amorphous In-Ga-Zn-O (In:Ga:Zn = 1:3:6), Ga atom (bonded to 4 O; 3.34 Å from the defect) at an O vacancy (charge +2; the missing O was bonded to 1 In and 3 Zn; nearest metals Zn at 2.0 Å, Zn at 2.0 Å, In at 2.4 Å, Zn at 2.5 Å and Zn at 2.9 Å) by r2SCAN (remark: such values missed their lab check; a learned potential made the glass) -> quadrupole coupling C_Q of ⁷¹Ga -16.2 MHz, field-gradient asymmetry η 0.58